Computed values

Formula & Space group & Case & Theory & Volume in LDA [Å³ per atom] & Formation energy in LDA [eV per atom] \\
\hline
PtAg3 & Pm-3m & compare: mixture & DFT-LDA & 15.59 & 0.008 \\
monoclinic gallium oxide Ga₃O₄ & C2/m & compare: mixture & DFT-LDA & 12.61 & -2.058 \\